trigonal TiNbCAs (11-20) surface (P-3m1, No. 164), film thickness 8.1 Å by optB88-vdW -> density of states within about 0.2 eV of the Fermi level 0.380 states/eV per atom
cubic Ti3Pt (Pm-3n, No. 223) by optB88-vdW -> density of states within about 0.4 eV of the Fermi level 1.275 states/eV per atom